DFT results

According to rev-vdW-DF2, the band of the symmetric Hf-O stretch of OH bonded to two Hf (mixed with the Hf-O stretch of OH bonded to Hf; one mode per cell) at the reacting site before the step O-H* + HfCl4 → O-HfCl3* + HCl on amorphous HfO2 slab bearing 6.7 OH per square nanometer of surface (A_cell = 1.2 nm²) (remark: such values missed their lab check in r2SCAN+rVV10; one small patch, and a learned potential made the glass; less sure, as it couples to atoms that were held) has a harmonic wavenumber of 502 cm^-1.
At the r²SCAN+rVV10 level, the band of the symmetric N-H stretch of hydrogen-bonded NH2 bonded to Si (one mode per cell) at the reacting site after the step N-H* + SiMe3(NMe2) → N-SiMe3* + HNMe2 on a-Si3N4 with NH2 and NH surface densities of 4.3 and 4.3 nm⁻² (A_cell = 1.2 nm²) (remark: such values missed their lab check in r2SCAN+rVV10; one small patch, and a learned potential made the glass; the product may have lower forms) shows a harmonic wavenumber of 3448 cm^-1 and a harmonic frequency with H replaced by D of 2496 cm^-1.
At the rev-vdW-DF2 level, the band of the Mo-O stretch of O bonded to Mo and Si (mixed with the Si-O stretch of O bonded to Mo and Si; bend of OH bonded to Si; one mode per cell) at the reacting site after the step O-H* + MoCl5 → O-MoCl4* + HCl on α-cristobalite SiO2(101) slab bearing 4.9 single silanols (≡Si-OH) per square nanometer of surface (A_cell = 1.6 nm²) (remark: such values missed their lab check in r2SCAN+rVV10; the product may have lower forms) shows a harmonic wavenumber of 930 cm^-1.
At the HSE06 at r²SCAN's lattice level, the silicon-germanium pair (Si(Zr)–Ge(Zr)) in monoclinic ZrO2 (P2_1/c) (charge -2, C1 symmetry, local vibrational mode: the highest of 3) (remark: its lab check passed, but had no case like this; the structure may be metastable in r2SCAN) shows a harmonic wavenumber of 937 cm^-1.
According to PBEsol at r²SCAN's lattice, the vacancy-boron pair (v(N)–B(Ga)) in gallium nitride (GaN) (charge +3, Cs symmetry, local vibrational mode: the 2nd highest of 9) has a harmonic wavenumber of 931 cm^-1.
At the rev-vdW-DF2 level, the band of the Ge-Cl stretch of Cl bonded to Ge (one mode per cell) at the reacting site after the step SiH2Cl2(g) → SiH2Cl* + Cl* (at two bonded surface atoms (bare Ge and bare Ge)) on Si(110) slab with H atoms on the remaining surface sites (A_cell = 1.3 nm²) (remark: the product may have lower forms; less sure, as it couples to atoms that were held) shows a harmonic wavenumber of 347 cm^-1.
According to rev-vdW-DF2, the band of the bend of CH bonded to two C and two Mo (mixed with the bend of CH bonded to two C and Mo; the 2nd highest in wavenumber of 5 such; 2 modes per cell) at the reacting site after the step C5H5* → C5H4* + H* (earlier: Cp is adsorbed alone) on clean (110) surface of molybdenum (A_cell = 1.1 nm²) (remark: such values missed their lab check in r2SCAN+rVV10; the product may have lower forms) has an intensity-weighted average harmonic wavenumber of 1023 cm^-1.
According to r²SCAN+rVV10, the band of the antisymmetric C-H stretch of CH3 bonded to Ga (2 modes per cell) at the reacting site after the step O-GaMe2* + H2O → O-GaMe(OH)* + CH4 (earlier: GaMe3 binds at O-H and loses Me as CH4) on amorphous InGaZnO4 slab bearing 6.9 OH per square nanometer of surface (A_cell = 1.2 nm²) (remark: such values missed their lab check in r2SCAN+rVV10; one small patch, and a learned potential made the glass; the product may have lower forms) has an intensity-weighted average harmonic wavenumber of 3128 cm^-1, a band position with Morse anharmonic correction of 3001 cm^-1 and a harmonic frequency with H replaced by D of 2315 cm^-1.